amorphous In-Zn-O with In:Zn = 5:1, In atom (bonded to 5 O at 2.08 to 2.24 Å), defect-free quenched configuration #5 / HSE06 on r2SCAN geometries (remark: such values missed their lab check, which had only other elements; a learned potential made the glass) / nuclear quadrupole interaction constant C_Q(¹¹⁵In): 211 MHz
amorphous In-Ga-O with In:Ga = 2:1, In atom (bonded to 6 O; 3.49 Å from the defect) at an O vacancy holding one H (charge -1; as H on metal; the missing O was bonded to 4 In; nearest metals In at 2.1 Å, In at 2.2 Å, In at 2.3 Å, In at 2.4 Å and Ga at 2.7 Å) / HSE06 on r2SCAN geometries (remark: such values missed their lab check, which had only other elements; a learned potential made the glass; it may ionize in a larger cell; metals trap two of the electrons, and in HSE06 such forms are almost never as stable as charge +1; the sign means little, as η is near 1) / nuclear quadrupole interaction constant C_Q(¹¹⁵In): -99 MHz
amorphous In-Zn-O with In:Zn = 2:1, In atom (bonded to 6 O at 2.15 to 2.35 Å), defect-free quenched configuration #5 / r2SCAN meta-GGA (remark: such values missed their lab check, which had only other elements; a learned potential made the glass) / nuclear quadrupole interaction constant C_Q(¹¹⁵In): -189 MHz / EFG asymmetry parameter η: 0.64
amorphous multicomponent oxide with In, Ga and Zn cations in a mole ratio of 10:1:1, In atom (bonded to 6 O; 3.79 Å from the defect) at two interstitial H from a split H2 (charge 0; as one H on metal and a hydroxyl; the metals nearest to either H are In at 1.9 Å, In at 2.0 Å, In at 2.5 Å, In at 2.6 Å and In at 2.7 Å) / r2SCAN meta-GGA (remark: such values missed their lab check, which had only other elements; a learned potential made the glass) / nuclear quadrupole interaction constant C_Q(¹¹⁵In): 322 MHz / EFG asymmetry parameter η: 0.26